Computed values

[DFT-r2SCAN] PtSr2Ba6 (Fm-3m, cubic): electron population outside the atomic regions per formula unit = 0.10
[r2SCAN with HSE06 band edges] TaNdNaKO5 (P4/nmm, tetragonal), K antisite on the Na site (K_Na), in the growth that favours it most (remark: further charges may be stable): formation energy with the Fermi level at midgap = 0.54 eV
[HSE06 + SOC] FeAs4 (C2/m, monoclinic), conduction-band electrons: maximum PF/τ at 300 K = 17 ×10¹⁰ W/(m K² s), maximum PF/τ at 600 K = 48 ×10¹⁰ W/(m K² s), maximum PF/τ at 900 K = 85 ×10¹⁰ W/(m K² s)
[revPBE+D3] Rb (Im-3m): second-order elastic constant C33 = 3.3 GPa, second-order elastic constant C44 = 2.2 GPa, second-order elastic constant C66 = 2.2 GPa; vs experimental value: C44 = 1.7 GPa (bcc, 298 K)
[r2SCAN+rVV10] IrSr3Sb3 (C2/m, monoclinic), 193Ir Mössbauer effect: Ir quadrupole splitting = 1.93 mm/s, principal EFG component Vzz at the Ir site = 12.1 ×10²¹ V/m², ηQ(Ir) = 0.47
[DFT-r2SCAN] CrSc6Te2 (P-62m, hexagonal): Néel temperature = 293 K, mean-field ordering temperature = 377 K, Weiss temperature = -129 K, energy width of the spin-wave spectrum = 98 meV, maximum magnon velocity = 37 km s⁻¹, min. magnon speed = 30 km s⁻¹
[DFT-r2SCAN] AlAu2U (Pnma, orthorhombic): avg. Bader vol. (U) = 21.9 Å3, avg. Bader vol. (Au) = 25.7 Å3, avg. Bader vol. (Al) = 9.2 Å3
[DFT-r2SCAN] amorphous Se69Sb21As10: static dielectric constant ε0 = 13.905
[r2SCAN+rVV10] OsLi2Br6 (P-31m, trigonal): principal EFG component Vzz at the Os site = -32.5 ×10²¹ V/m², ηQ(Os) = 0.95, unsigned quadrupole coupling constant (QCC) of Os = 675 MHz, highest pure quadrupole resonance frequency of osmium = 384 MHz
[DFT-r2SCAN] Ir2Gd (Fd-3m, cubic), 193Ir Mössbauer effect: Ir quadrupole splitting = -3.50 mm/s, principal EFG component Vzz at the Ir site = -22.7 ×10²¹ V/m², ηQ(Ir) = 0.00
[GW (G0W0 from r2SCAN)] half-Heusler NbRuSb (F-43m): theoretical band gap including spin-orbit coupling = 0.64 eV
[r2SCAN+rVV10] RuKCl4 (P-1, triclinic): electron DOS mass mde = 7.1 m0, conduction band effective density of states Nc at 300 K = 4.7e+20 per cm³, energy separation to the next conduction band of the same spin = 0.01 eV, valence-band hole effective mass = 13 m0, hole DOS mass mdh = 9.4 m0, effective density of states in the valence band at 300 K = 7.2e+20 per cm³
[r2SCAN+rVV10] LiAlO2(100) (γ-LiAlO2 type)/CoAl(110) interface (remark: this method failed a lab check: a work of adhesion's change between two substrates): work of separation = 0.88 J/m2, work of adhesion (capped at twice the metal surface energy) = 0.88 J/m2, θc = 132 °
[r2SCAN+rVV10] HgRb3Cl5 (I4/mcm, tetragonal): principal EFG component Vzz at the Hg site = -6.64 ×10²¹ V/m², ηQ(Hg) = 0.00, unsigned quadrupole coupling constant (QCC) of Hg = 62.1 MHz, highest pure quadrupole resonance frequency of mercury = 31.0 MHz
[r2SCAN + SOC] UMgBa2O6 (Fm-3m, cubic), conduction-band electrons (remark: The undoped crystal's own electrons and holes change the coefficient by 10 μV/K or more up to 10¹⁸ per cm³ at 900 K, and the second set's often at heavier doping and lower temperature too. Those values hang on the gap, and on giving electrons and holes the same relaxation time. r2SCAN usually makes a gap too narrow. HSE06 gives these bands a gap of 3.63 eV; The electrons are so heavy that they may hop rather than move in bands, which the calculation assumes): Seebeck coefficient (1e+21 cm⁻³ doping, 600 K) = -218 μV K⁻¹
[DFT-r2SCAN] MgCu2O4 (I4_1/amd, tetragonal): Fröhlich α (holes) = 2.57, h⁺ polaron binding energy = 147 meV
[HSE06 + SOC] interface of SiGe (Ge fraction 0.65625) with SiSn (Sn fraction 0.09375) (substrate: Ge(001)) (remark: the electron barrier from the first layer into the second missed its lab check): valence band offset (Si0.34375Ge0.65625 relative to Si0.90625Sn0.09375) = 0.284 eV, theoretical band gap Eg of Si0.90625Sn0.09375 = 0.662 eV
[r2SCAN+rVV10] Bi2Ba5P (Pnma, orthorhombic): energy above the convex hull = 0.0 meV per atom, atomisation energy per atom = 3.66 eV atom⁻¹, mass density = 5.75 g/cm³, formation energy E_f calculated with spin–orbit coupling (SOC) = -1.174 eV atom⁻¹
[DFT-r2SCAN] ZnNa2S2 (Ibam, orthorhombic): m* (hole polaron) = 4.2 m0
[r2SCAN + SOC] NbVO4 (C2/m): orbital magnetic moment of niobium with spins along [−0.35 −0.10 1] = -0.003 μ_B, orbital magnetic moment of vanadium with spins along [−0.35 −0.10 1] = -0.035 μ_B, orbital magnetic moment of niobium with spins along [−0.02 1 0] = -0.003 μ_B, orbital magnetic moment of vanadium with spins along [−0.02 1 0] = -0.040 μ_B
[r2SCAN with HSE06 band edges] Li3BO3 (P2_1/c, monoclinic), Ge-on-B substitution (Ge_B), in the growth that favours it most (remark: further charges may be stable): defect formation energy at the valence band maximum (q = +1) = -1.47 eV
[r2SCAN + SOC] YMo2Fe2 (I4/mmm): mL(Fe) with spins along the a direction = 0.026 μ_B
[DFT-r2SCAN] AuCu5BaP2 (P4/mmm, tetragonal): principal EFG component Vzz at the Au site = 4.78 ×10²¹ V/m², ηQ(Au) = 0.00
[r2SCAN + SOC] ScMnN2 (C2/m, monoclinic): orbital magnetic moment of manganese with spins along the b axis = -0.010 μ_B, μ_orb of Mn (spins ∥ [101]) = -0.010 μ_B